DFT results

PBEsol predicts that Ca₄H₆BrCl (C2/m) (ε_biax = -0.75% in the (010) plane) has a static dielectric constant ε_0 of 14.
HISS gives Na₂YBiTe₃Se (Pm) (ε_biax = +1% in the (010) plane) a computed E_g^dir of 2.490 eV.
r²SCAN gives ZrNiCuAl (F-43m) (-0.75% biaxial strain in the (001) plane) a mean atomic volume of 14 Å³ per atom.
MACE-MPA-0 (machine-learned potential) predicts that WTi₄C₅ (P-6m2) has a C44 of 16.57 GPa and a Poisson's ratio from the Hill-averaged bulk and shear moduli of 0.395.